Computed values

| Compound | Case | Functional | Remark | Quadrupolar coupling C_Q(²H) [MHz] | Electric field gradient asymmetry parameter |
|---|---|---|---|---|---|
| low-density amorphous InGaZnO4 (5.53 g/cm³) | H atom (of a hydroxyl; nearest O at 0.968 and 2.86 Å; its O has Ga at 1.93 Å (which has 4 O), Zn at 2.03 Å (5 O)) at interstitial H (charge -1; as a hydroxyl; nearest metals Ga at 2.4 Å, Zn at 2.5 Å, In at 3.1 Å, Ga at 3.4 Å and Zn at 3.6 Å) | LAK on r2SCAN geometries | such values missed their lab check, which had only other elements; a learned potential made the glass; metals trap two of the electrons, and in HSE06 such forms are almost never as stable as charge +1; includes a lasting rearrangement of the glass | 0.296 | 0.04 |